Calculated properties

Ru2Al3 [I4/mmm], (001) face, 21.4-Å-thick slab
functional: GGA-PBEsol
WF: 3.31 eV

W2MoSi6 [C222], (001) face, 6.6-Å-thick slab
functional: HSEsol
WF: 4.49 eV

BiVC2 [P3m1], two-dimensional (2D) nanosheet, 2 layers thick
functional: rev-vdW-DF2
remark: doubtful
WF: 4.59 eV

millerite (NiS), (11-20) face, 14.1-Å-thick slab
functional: r²SCAN
WF: 5.34 eV

TaNbAsP [Imm2], (010) face, 6.8-Å-thick slab
functional: rev-vdW-DF2
WF: 4.89 eV

RuPdSi4 [R-3m], (11-20) face, 6.1-Å-thick slab
functional: GGA-PBEsol
WF: 4.76 eV

FeB4 [Pnnm], (010) face, 7.9-Å-thick slab
functional: GGA-PBE
remark: doubtful
WF: 5.77 eV

PtPdSi2 [P2_1/m], (010) face, 3.6-Å-thick slab
functional: GGA-PBE
WF: 4.93 eV